Task: estimate the r²SCAN result for InRhTiMg [P4mm].
Answer: states at the Fermi level per eV per atom of its element (Ti 3d) 0.48, states at the Fermi level per eV per atom of its element (Rh 4d) 0.24, states at the Fermi level per eV per atom of its element (In 5s) 0.016 and states at the Fermi level per eV per atom of its element (In 5p) 0.13

Q: What does r²SCAN give for Ba2Pd3AuIn4 [P-4m2]?
A: The states at the Fermi level per eV per atom of its element (Ba 5d) is 0.60, the states at the Fermi level per eV per atom of its element (Pd 4d) is 0.18, the states at the Fermi level per eV per atom of its element (Au 5d) is 0.084, the states at the Fermi level per eV per atom of its element (In 5s) is 0.068 and the states at the Fermi level per eV per atom of its element (In 5p) is 0.70.

Q: What does r²SCAN give for GaRu2MgSc4 [R-3m]?
A: The states at the Fermi level per eV per atom of its element (Sc 3d) is 0.49, the states at the Fermi level per eV per atom of its element (Ru 4d) is 0.34, the states at the Fermi level per eV per atom of its element (Ga 4s) is 0.082 and the states at the Fermi level per eV per atom of its element (Ga 4p) is 0.32.

Q: What does r²SCAN give for Al4PtCaGe2 [R-3m]?
A: The states at the Fermi level per eV per atom of its element (Ca 3d) is 0.19, the states at the Fermi level per eV per atom of its element (Pt 5d) is 0.089, the states at the Fermi level per eV per atom of its element (Al 3p) is 0.24, the states at the Fermi level per eV per atom of its element (Ge 4s) is 0.007 and the states at the Fermi level per eV per atom of its element (Ge 4p) is 0.40.

Q: What does r²SCAN give for Al3Ca [Pmmn]?
A: The states at the Fermi level per eV per atom of its element (Ca 3d) is 0.37 and the states at the Fermi level per eV per atom of its element (Al 3p) is 0.26.

Q: What does r2SCAN+rVV10 give for TlBi2 [P6/mmm]?
A: The states at the Fermi level per eV per atom of its element (Tl 6s) is 0.041, the states at the Fermi level per eV per atom of its element (Tl 6p) is 0.32, the states at the Fermi level per eV per atom of its element (Bi 6s) is 0.044 and the states at the Fermi level per eV per atom of its element (Bi 6p) is 0.44.

Q: What does r²SCAN give for Ga4IrRh2Y [R-3m]?
A: The states at the Fermi level per eV per atom of its element (Y 4d) is 0.47, the states at the Fermi level per eV per atom of its element (Rh 4d) is 0.35, the states at the Fermi level per eV per atom of its element (Ir 5d) is 0.23, the states at the Fermi level per eV per atom of its element (Ga 4s) is 0.013 and the states at the Fermi level per eV per atom of its element (Ga 4p) is 0.19.

Task: estimate the r²SCAN result for CaBa2B18 [P4/mmm].
Answer: states at the Fermi level per eV per atom of its element (Ba 5d) 0.014, states at the Fermi level per eV per atom of its element (Ca 3d) 0.010 and states at the Fermi level per eV per atom of its element (B 2p) 0.011

Task: estimate the r2SCAN+rVV10 result for VCoTe4 [Pmn21].
Answer: states at the Fermi level per eV per atom of its element (Co 3d) 0.20, states at the Fermi level per eV per atom of its element (V 3d) 0.67, states at the Fermi level per eV per atom of its element (Te 5s) 0.007 and states at the Fermi level per eV per atom of its element (Te 5p) 0.22

Task: estimate the r²SCAN result for Zn4Au3AgY2 [P-4m2].
Answer: states at the Fermi level per eV per atom of its element (Y 4d) 1.03, states at the Fermi level per eV per atom of its element (Ag 4d) 0.057, states at the Fermi level per eV per atom of its element (Au 5d) 0.077 and states at the Fermi level per eV per atom of its element (Zn 3d) 0.008

Task: estimate the r²SCAN result for Sc3Y4S8 [C2/m].
Answer: states at the Fermi level per eV per atom of its element (Y 4d) 0.52, states at the Fermi level per eV per atom of its element (Sc 3d) 0.84 and states at the Fermi level per eV per atom of its element (S 3p) 0.059

Q: What does r²SCAN give for V3C2 [P21/m]?
A: The states at the Fermi level per eV per atom of its element (V 3d) is 1.01 and the states at the Fermi level per eV per atom of its element (C 2p) is 0.071.

Q: What does r²SCAN give for Pt2ThB2C [I4/mmm]?
A: The states at the Fermi level per eV per atom of its element (Th 6d) is 0.68, the states at the Fermi level per eV per atom of its element (Th 5f) is 0.37, the states at the Fermi level per eV per atom of its element (Pt 5d) is 0.30, the states at the Fermi level per eV per atom of its element (B 2p) is 0.23 and the states at the Fermi level per eV per atom of its element (C 2p) is 0.12.

Q: What does r²SCAN give for Pt5Ba2Si [I4mm]?
A: The states at the Fermi level per eV per atom of its element (Ba 5d) is 0.17, the states at the Fermi level per eV per atom of its element (Pt 5d) is 0.26 and the states at the Fermi level per eV per atom of its element (Si 3p) is 0.38.

Q: What does r²SCAN give for Pt3RhBa2Ge4 [P-4m2]?
A: The states at the Fermi level per eV per atom of its element (Ba 5d) is 0.47, the states at the Fermi level per eV per atom of its element (Rh 4d) is 1.09, the states at the Fermi level per eV per atom of its element (Pt 5d) is 0.34, the states at the Fermi level per eV per atom of its element (Ge 4s) is 0.041 and the states at the Fermi level per eV per atom of its element (Ge 4p) is 0.50.

Task: estimate the r²SCAN result for Hf3AlN2 [P63/mmc].
Answer: states at the Fermi level per eV per atom of its element (Al 3p) 0.083, states at the Fermi level per eV per atom of its element (Hf 5d) 0.47 and states at the Fermi level per eV per atom of its element (N 2p) 0.066